{"formula": "rock-salt PbSe", "sg": "Fm-3m", "case": "+2.25% shear strain between [110] and [001]", "xc": "GFN1-xTB (tight binding)", "strain energy Es [meV atom⁻¹]": 0.709, "τ_shear [GPa]": 0.370}
{"formula": "InAl4PAs4", "sg": "R3m", "case": "-1.5% uniaxial strain along [0001]", "xc": "OFR2", "strain energy Es [meV atom⁻¹]": 2.303, "uniaxial normal stress (compression negative) [GPa]": -1.939}
{"formula": "CaSr2O3", "sg": "P-3m1, trigonal", "case": "under biaxial strain of +1% in the (0001) plane", "xc": "GGA-PBEsol", "strain energy Es [meV atom⁻¹]": 1.727, "mean in-plane stress σ∥ (positive = tensile) [GPa]": 1.925}
{"formula": "MgTe", "sg": "F-43m", "case": "+1.2% uniaxial strain along [110]", "xc": "r²SCAN", "strain energy Es [meV atom⁻¹]": 0.570, "uniaxial normal stress (compression negative) [GPa]": 0.452}
{"formula": "Al3Ir3TiHf2Mg3", "sg": "Imm2, orthorhombic", "case": "under biaxial strain of +0.75% in the (001) plane", "xc": "GGA-PBEsol", "strain energy Es [meV atom⁻¹]": 0.866, "mean in-plane stress σ∥ (positive = tensile) [GPa]": 1.177}
{"formula": "TiAgCuFr2S4", "sg": "C222, orthorhombic", "case": "[010] axis strained uniaxially by -2%", "xc": "SCAN+rVV10", "strain energy Es [meV atom⁻¹]": 1.377, "uniaxial normal stress (compression negative) [GPa]": -0.773}
{"formula": "CsPSSe2", "sg": "Immm, orthorhombic", "case": "[100] axis strained uniaxially by -0.8%", "xc": "r2SCAN+SOC", "strain energy Es [meV atom⁻¹]": 0.184, "uniaxial normal stress (compression negative) [GPa]": -0.222}
{"formula": "MgNaRbO2", "sg": "C2/c, monoclinic", "case": "under biaxial strain of +3% in the (001) plane", "xc": "TM", "strain energy Es [meV atom⁻¹]": 8.472, "mean in-plane stress σ∥ (positive = tensile) [GPa]": 2.802}
{"formula": "CdAg2GeTe2Se2", "sg": "C2, monoclinic", "case": "under biaxial strain of +1.5% in the (100) plane", "xc": "r²SCAN", "strain energy Es [meV atom⁻¹]": 1.664, "mean in-plane stress σ∥ (positive = tensile) [GPa]": 0.602}
{"formula": "ScAlN2", "sg": "C2/m", "case": "+2% uniaxial strain along [100], other dimensions held", "xc": "r²SCAN", "strain energy Es [meV atom⁻¹]": 6.008, "uniaxial normal stress (compression negative) [GPa]": 9.945}
{"formula": "GaSnCsF6", "sg": "P1, triclinic", "case": "[001] axis strained uniaxially by -1.2%", "xc": "GGA-PBEsol", "strain energy Es [meV atom⁻¹]": 0.118, "uniaxial normal stress (compression negative) [GPa]": -0.169}
{"formula": "Nb2O2IBr3", "sg": "P1, triclinic", "case": "[010] axis strained uniaxially by +2%", "xc": "r2SCAN+D3(BJ)", "strain energy Es [meV atom⁻¹]": 2.913, "uniaxial normal stress (compression negative) [GPa]": 1.934}
{"formula": "β-gallium(II) sulfide", "sg": "P6_3/mmc, hexagonal", "case": "+3.6% shear, axes [1-100] and [0001]", "xc": "LDA", "strain energy Es [meV atom⁻¹]": 0.985, "τ_shear [GPa]": 0.398}
{"formula": "rhombohedral LaFeO3", "sg": "R-3c", "case": "+2.4% biaxial strain in the (0001) plane, other dimensions held", "xc": "GGA-PBEsol", "remark": "doubtful", "strain energy Es [meV atom⁻¹]": 14.26, "mean in-plane stress σ∥ (positive = tensile) [GPa]": 7.995}
{"formula": "K2NiF4-type dicalcium silicate", "case": "under biaxial strain of +3% in the (100) plane, other dimensions fixed", "xc": "GGA-PBEsol", "strain energy Es [meV atom⁻¹]": 21.36, "mean in-plane stress σ∥ (positive = tensile) [GPa]": 10.05}
{"formula": "NiPd4", "sg": "I4/mmm, tetragonal", "case": "[110] axis strained uniaxially by +2%", "xc": "MACE-MPA-0 (machine-learned potential)", "strain energy Es [meV atom⁻¹]": 1.694, "uniaxial normal stress (compression negative) [GPa]": 1.904}
{"formula": "KBr2", "sg": "C2/m", "case": "+1.5% biaxial strain in the (100) plane", "xc": "r²SCAN", "strain energy Es [meV atom⁻¹]": 0.647, "mean in-plane stress σ∥ (positive = tensile) [GPa]": 0.176}
{"formula": "PbLi2GeS4", "sg": "I-42m, tetragonal", "case": "under uniaxial strain of +2.4% in the [001] direction, other dimensions fixed", "xc": "GGA-PBEsol", "strain energy Es [meV atom⁻¹]": 1.905, "uniaxial normal stress (compression negative) [GPa]": 1.205}
{"formula": "Sn3Si7", "sg": "I-4m2", "case": "+3% uniaxial strain along [110]", "xc": "GFN1-xTB (tight binding)", "strain energy Es [meV atom⁻¹]": 4.430, "uniaxial normal stress (compression negative) [GPa]": 1.989}
{"formula": "TiSi2C3", "sg": "P3m1, trigonal", "case": "under uniaxial strain of -3% in the [0001] direction, other dimensions fixed", "xc": "r²SCAN", "strain energy Es [meV atom⁻¹]": 14.70, "uniaxial normal stress (compression negative) [GPa]": -14.06}
{"formula": "zinc-blende HgSe", "sg": "F-43m", "case": "-0.5% uniaxial strain along [111]", "xc": "GGA-PBEsol", "strain energy Es [meV atom⁻¹]": 0.128, "uniaxial normal stress (compression negative) [GPa]": -0.281}
{"formula": "GeSi5", "sg": "P3m1", "case": "-2.25% biaxial strain in the (0001) plane, other dimensions held", "xc": "PET-OMAD-S (machine-learned potential)", "strain energy Es [meV atom⁻¹]": 14.21, "mean in-plane stress σ∥ (positive = tensile) [GPa]": -5.204}
{"formula": "Sc2InN3", "sg": "I4/mmm", "case": "+2.25% biaxial strain in the (001) plane", "xc": "r²SCAN", "strain energy Es [meV atom⁻¹]": 12.78, "mean in-plane stress σ∥ (positive = tensile) [GPa]": 7.512}
{"formula": "InGa4P3Sb2", "sg": "R3m", "case": "+1.5% biaxial strain in the (0001) plane", "xc": "HSE", "strain energy Es [meV atom⁻¹]": 4.979, "mean in-plane stress σ∥ (positive = tensile) [GPa]": 2.091}
{"formula": "InGaBP3", "sg": "P3m1", "case": "+1% biaxial strain in the (0001) plane", "xc": "r²SCAN", "strain energy Es [meV atom⁻¹]": 1.989, "mean in-plane stress σ∥ (positive = tensile) [GPa]": 1.713}
{"formula": "AlGaO2", "sg": "R-3m, rhombohedral", "case": "[1-100] axis strained uniaxially by -1.2%", "xc": "PET-MAD-S 1.6 (machine-learned potential)", "strain energy Es [meV atom⁻¹]": 1.527, "uniaxial normal stress (compression negative) [GPa]": -4.108}
{"formula": "Pb5SnTe6", "sg": "C2/m", "case": "+1.5% biaxial strain in the (100) plane", "xc": "r2SCAN+rVV10", "strain energy Es [meV atom⁻¹]": 2.983, "mean in-plane stress σ∥ (positive = tensile) [GPa]": 0.928}
{"formula": "MgZn5S4Se2", "sg": "P3m1", "case": "+1% biaxial strain in the (0001) plane", "xc": "r²SCAN", "strain energy Es [meV atom⁻¹]": 1.814, "mean in-plane stress σ∥ (positive = tensile) [GPa]": 1.355}
{"formula": "cubic BaZrO3", "sg": "Pm-3m", "case": "+4.5% shear strain between [110] and [001]", "xc": "GGA-PBEsol", "strain energy Es [meV atom⁻¹]": 7.894, "τ_shear [GPa]": 3.849}
{"formula": "GaAl2P3", "sg": "P3m1", "case": "+3% uniaxial strain along [0001], other dimensions held", "xc": "LDA", "strain energy Es [meV atom⁻¹]": 9.502, "uniaxial normal stress (compression negative) [GPa]": 4.994}
{"formula": "In3GaAs4", "sg": "P-3m1, trigonal", "case": "+1.5% shear, axes [1-100] and [0001]", "xc": "CHGNet 0.3.0 (machine-learned potential)", "strain energy Es [meV atom⁻¹]": 0.085, "τ_shear [GPa]": 0.110}
{"formula": "Al3AsSb2", "sg": "P3m1, trigonal", "case": "under biaxial strain of -0.8% in the (0001) plane", "xc": "r²SCAN", "strain energy Es [meV atom⁻¹]": 1.480, "mean in-plane stress σ∥ (positive = tensile) [GPa]": -1.097}